First-principles data

We ran DFT-HSE06 on a Sc-on-Hf substitution paired with a N-on-O substitution in monoclinic HfO₂ and found that its binding energy Eb (energy released on pairing) for EF at midgap is -0.39 eV, its binding energy Eb (energy released on pairing) for EF at the CBM is -0.39 eV and its binding energy Eb (energy released on pairing) for neutral defects is 1.66 eV.
When the vacancy paired with In at a substitutional site in Si is calculated with DFT-HSE06, the binding energy Eb (energy released on pairing) for EF at the VBM is 2.53 eV, the binding energy Eb (energy released on pairing) for EF at midgap is 1.98 eV and the binding energy Eb (energy released on pairing) for neutral defects is 2.42 eV.
We ran DFT-HSE06 on Al on Ga's site next to In on Ga's site in beta-Ga2O3 (space group C2/m) and found that its binding energy Eb (energy released on pairing) for Fermi level at the host's own trapped hole's level is 0.03 eV, its binding energy Eb (energy released on pairing) for EF at midgap is 0.03 eV, its binding energy Eb (energy released on pairing) for EF at the CBM is 0.03 eV and its binding energy Eb (energy released on pairing) for neutral defects is 0.03 eV.
We ran DFT-r2SCAN on a S-on-C substitution paired with a P-on-C substitution in 4H-SiC and found that its binding energy Eb (energy released on pairing) for P_{C}• + S_{C}•• ⇌ (P_{C}-S_{C})••• is -0.93 eV, its binding energy Eb (energy released on pairing) for P_{C}• + S_{C}• ⇌ (P_{C}-S_{C})•• is -0.52 eV and its binding energy Eb (energy released on pairing) for P_{C}• + S_{C}× ⇌ (P_{C}-S_{C})• is -0.15 eV.
We ran DFT-HSE06 on interstitial F paired with a Mo-on-In substitution in bixbyite In₂O₃ (space group Ia-3, No. 206) (remark: F_i can rearrange into a lower defect) and found that its binding energy Eb (energy released on pairing) for Mo_{In}•• + Fᵢ′ ⇌ (Mo_{In}-Fᵢ)• is 0.96 eV and its binding energy Eb (energy released on pairing) for Mo_{In}• + Fᵢ′ ⇌ (Mo_{In}-Fᵢ)× is 0.71 eV.
When an O-site vacancy paired with an O-site vacancy in monoclinic ZrO₂ is calculated with DFT-r2SCAN, the binding energy Eb (energy released on pairing) for V_{O}•• + V_{O}•• ⇌ (V_{O}-V_{O})•••• is -0.75 eV, the binding energy Eb (energy released on pairing) for V_{O}• + V_{O}•• ⇌ (V_{O}-V_{O})••• is -0.34 eV, the binding energy Eb (energy released on pairing) for V_{O}• + V_{O}• ⇌ (V_{O}-V_{O})•• is -0.21 eV, the binding energy Eb (energy released on pairing) for V_{O}× + V_{O}• ⇌ (V_{O}-V_{O})• is 0.09 eV, the binding energy Eb (energy released on pairing) for V_{O}× + V_{O}× ⇌ (V_{O}-V_{O})× is 0.06 eV and the binding energy Eb (energy released on pairing) for V_{O}′ + V_{O}× ⇌ (V_{O}-V_{O})′ is 0.25 eV.
When a Sn-site vacancy paired with a Nb-on-Sn substitution in tetragonal rutile SnO₂ is calculated with DFT-HSE06 (remark: Nb_Sn–v_Sn(+1) can rearrange into a lower defect; the host may rearrange around Nb_Sn–v_Sn(+1); Nb_Sn–v_Sn can rearrange into a lower defect; v_Sn(0) can rearrange into a lower defect; the host may rearrange around v_Sn(0); v_Sn can rearrange into a lower defect), the binding energy Eb (energy released on pairing) for Nb_{Sn}• + V_{Sn}× ⇌ (Nb_{Sn}-V_{Sn})• is 1.65 eV.
We ran DFT-r2SCAN on a Re-on-W substitution paired with a N-on-S substitution in 2H-WS₂ (space group P6₃/mmc, No. 194) (remark: the donor level of Re_W is probably too deep) and found that its binding energy Eb (energy released on pairing) for N_{S}′ + Re_{W}• ⇌ (N_{S}-Re_{W})× is 0.47 eV.
We ran DFT-HSE06 on a N-on-As substitution paired with a C-on-As substitution in GaAs (gallium arsenide) and found that its binding energy Eb (energy released on pairing) for EF at the VBM is -0.22 eV, its binding energy Eb (energy released on pairing) for EF at midgap is -0.22 eV, its binding energy Eb (energy released on pairing) for EF at the CBM is -0.22 eV and its binding energy Eb (energy released on pairing) for neutral defects is -0.22 eV.
When C on Si's site next to N on O's site in alpha-quartz SiO2 (space group P3221) is calculated with PBE0 (remark: C_Si–N_O(+2) has rearranged away from the named sites), the binding energy Eb (energy released on pairing) for C_{Si}• + N_{O}• ⇌ (C_{Si}-N_{O})•• is 1.74 eV.
When a Zn-on-Al substitution paired with an Y-on-Al substitution in alpha-Al₂O₃ (space group R-3c, No. 167) is calculated with DFT-HSE06, the binding energy Eb (energy released on pairing) for EF at the VBM is 0.13 eV, the binding energy Eb (energy released on pairing) for EF at midgap is 0.08 eV, the binding energy Eb (energy released on pairing) for EF at the CBM is 0.08 eV and the binding energy Eb (energy released on pairing) for neutral defects is 0.32 eV.
We ran DFT-HSE06 on interstitial Li paired with a Be-on-Ga substitution in GaN (gallium nitride) and found that its binding energy Eb (energy released on pairing) for EF at the VBM is 0.46 eV, its binding energy Eb (energy released on pairing) for EF at midgap is 0.87 eV, its binding energy Eb (energy released on pairing) for EF at the CBM is 0.87 eV and its binding energy Eb (energy released on pairing) for neutral defects is 3.66 eV.
When a N-site vacancy paired with a S-on-N substitution in zinc-blende BN is calculated with DFT-HSE06 (remark: S_N–v_N(0) can rearrange into a lower defect; S_N–v_N can rearrange into a lower defect; v_N can rearrange into a lower defect), the binding energy Eb (energy released on pairing) for neutral defects is 3.37 eV.
When a Mg-on-Zn substitution paired with an Ag-on-Zn substitution in ZnO (zinc oxide) is calculated with DFT-HSE06, the binding energy Eb (energy released on pairing) for Ag_{Zn}• + Mg_{Zn}× ⇌ (Ag_{Zn}-Mg_{Zn})• is 0.01 eV, the binding energy Eb (energy released on pairing) for Ag_{Zn}× + Mg_{Zn}× ⇌ (Ag_{Zn}-Mg_{Zn})× is 0.01 eV and the binding energy Eb (energy released on pairing) for Ag_{Zn}′ + Mg_{Zn}× ⇌ (Ag_{Zn}-Mg_{Zn})′ is 0.03 eV.
We ran DFT-HSE06 on a native C interstitial paired with O at a substitutional site in cubic C (space group Fd-3m, No. 227) and found that its binding energy Eb (energy released on pairing) for O_{C}× + Cᵢ× ⇌ (O_{C}-Cᵢ)× is 9.61 eV.
We ran DFT-r2SCAN on Ga on Hf's site next to Y on Hf's site in HfZrO4 (space group Pc) (an ordered alloy) (remark: some electrons of Ga_Hf–Y_Hf(-4) may be the host's own; the host may rearrange around Ga_Hf–Y_Hf(-4); some electrons of Ga_Hf(-3) may be the host's own; the host may rearrange around Ga_Hf(-3)) and found that its binding energy Eb (energy released on pairing) for Ga_{Hf}′′′ + Y_{Hf}′ ⇌ (Ga_{Hf}-Y_{Hf})′′′′ is -0.36 eV.